formula	case	method	remark	O K-edge XAS peak cross-section (1st of 2 peaks) [Mb]	O K-edge absorption cross section at the 2nd of 2 peaks [Mb]
underdense amorphous InGaZnO4 of density 5.24 g/cm³	O atom (of a hydroxyl; neighbours In at 2.14 Å (which has 5 O), In at 2.16 Å (5 O), Zn at 2.26 Å (5 O); H at 0.984 Å; 0.98 Å from the defect) at interstitial H (charge +1; as a hydroxyl; nearest metals In at 2.6 Å, Zn at 2.6 Å, Ga at 2.7 Å, In at 2.8 Å and Zn at 2.8 Å), 1 eV broadening, energies calibrated against the measured ZnO peak	r2SCAN with a full core hole	not checked against measurements; a learned potential made the glass	1.04	1.18